compound  case  theory  remark  result
Sn at the coincidence interface between Ru(0001) and bilayer graphene  one solute atom per 0.82 nm², matched at 13:16 surface cells, rotated by 13.9°, graphene strained by -1% and -1%  r2SCAN+rVV10  the same calculation in r2SCAN missed its lab check; an idealized interface, with no sites tried inside the graphene  per-solute change in Griffith work of fracture with the solute retained on the graphene surface (Rice-Wang theory, negative if embrittling) 3.83 eV; ΔW<sub>sep</sub> (per unit area, solute on graphene fracture surface) 0.75 J/m2
W-doped Σ7 (321)[-111] symmetric tilt grain boundary in fcc Ir  one solute atom per 0.83 nm²  r²SCAN  only its sign was checked against measurements  change in ideal work of separation per segregant atom, Rice-Wang thermodynamic model, segregant at its most favourable site on either fracture surface (negative if embrittling) -0.26 eV; change in work of separation per unit area (solute at its most stable site on either fracture surface) -0.05 J/m2
Nb at the Rh(111)/β-Si<sub>3</sub>N<sub>4</sub>(0001) coincidence interface  one solute atom per 1.56 nm², matched at 25:3 surface cells, rotated by 30°, Si3N4 strained by 2% and 2%  RPBE  the same calculation in r2SCAN missed its lab check; an idealized interface, with no sites tried inside the Si3N4; the fracture surfaces are metastable; includes a transfer of charge that parted faces wouldn't have  change in ideal work of separation per segregant atom, Rice-Wang thermodynamic model, segregant on the Si<sub>3</sub>N<sub>4</sub> fracture surface (negative if embrittling) 2.65 eV
Br-doped Cu(111)/bcc Ta(110) coincidence interface  one solute atom per 0.78 nm², matched at 14:10 surface cells, rotated by 10.2°, Ta strained by 3.1% and -2.7%  RPBE  the same calculation in r2SCAN missed its lab check; an idealized interface, with no sites tried inside the Ta; the conductor would break within itself first  Rice-Wang embrittlement energy per solute atom, signed negative for embrittlers and positive for cohesion enhancers, solute ending up on the Ta fracture surface -4.12 eV
Ru substituting for Co at the Σ3 (112)[1-10] symmetric tilt grain boundary in fluorite CoSi2  one solute atom per 1.04 nm²  RPBE  not checked against measurements; the fracture surfaces are metastable  solute-induced change in the work of separation per solute atom in the Rice-Wang model, solute staying where cleavage leaves it (negative = embrittling) 0.45 eV
substitutional P on an Si site at the coincidence interface between tetragonal WSi<sub>2</sub>(110) and Si-terminated cubic 3C-SiC(111)  one solute atom per 0.71 nm², matched at 4:9 surface cells, rotated by 0.2°, SiC strained by -1.7% and -2.5%  GGA-PBEsol  the same calculation in r2SCAN missed its lab check; an idealized interface, with no sites tried inside the SiC; includes a transfer of charge that parted faces wouldn't have  change in ideal work of separation per segregant atom, Rice-Wang thermodynamic model, segregant on the SiC fracture surface (negative if embrittling) -0.27 eV
Mo at the coincidence interface of Cu(111) with Si-terminated 3C-SiC(111)  one solute atom per 0.72 nm², matched at 13:9 surface cells, rotated by 13.9°, SiC strained by -1.4% and -1.4%  GGA-PBEsol  the same calculation in r2SCAN missed its lab check; an idealized interface, with no sites tried inside the SiC; the conductor would break within itself first; includes a transfer of charge that parted faces wouldn't have  change in ideal work of separation per segregant atom, Rice-Wang thermodynamic model, segregant on the SiC fracture surface (negative if embrittling) 0.77 eV
Ni impurity in the Σ5 (001) twist GB of fcc Cu  one solute atom per 0.64 nm²  RPBE  only its sign in r2SCAN was checked against measurements  change in ideal work of separation per segregant atom, Rice-Wang thermodynamic model, segregant at its most favourable site on either fracture surface (negative if embrittling) -0.03 eV
Zr at the Cu/α-Al<sub>2</sub>O<sub>3</sub> coincidence phase boundary, (111) plane of Cu against the Al-terminated (0001) plane of α-Al<sub>2</sub>O<sub>3</sub>  one solute atom per 0.72 nm², matched at 13:4 surface cells, rotated by 13.9°, Al2O3 strained by -4.2% and -4.2%  RPBE  the same calculation in r2SCAN missed its lab check; an idealized interface, with no sites tried inside the Al2O3; the cell's two interfaces act on each other across the thin layer; the fracture surfaces are metastable  Rice-Wang embrittlement energy per solute atom, signed negative for embrittlers and positive for cohesion enhancers, solute ending up on the Cu fracture surface 1.23 eV
W occupying Al sites at the (211) twin boundary of θ-CuAl<sub>2</sub>  one solute atom per 0.74 nm²  GGA-PBEsol  not checked against measurements  solute-induced change in the work of separation per solute atom in the Rice-Wang model, solute staying where cleavage leaves it (negative = embrittling) 1.64 eV
Sn substituting for Ir at the Σ3 (111)[1-10] symmetric tilt grain boundary in CsCl-type IrAl  one solute atom per 0.62 nm²  r²SCAN  not checked against measurements; the fracture surfaces are metastable; the host has moments that may be an artifact  change in ideal work of separation per segregant atom, Rice-Wang thermodynamic model, segregant at its most favourable site on either fracture surface (negative if embrittling) -3.07 eV; change in work of separation per unit area (solute at its most stable site on either fracture surface) -0.79 J/m2; energy to transfer the solute from a substitutional site in bulk IrAl to its most stable site on either fracture surface -6.27 eV
Sc solute at the Σ5(210)[001] STGB in bcc Mo  one solute atom per 0.89 nm²  RPBE  only its sign in r2SCAN was checked against measurements  solute-induced change in the work of separation per solute atom in the Rice-Wang model, solute staying where cleavage leaves it (negative = embrittling) -0.54 eV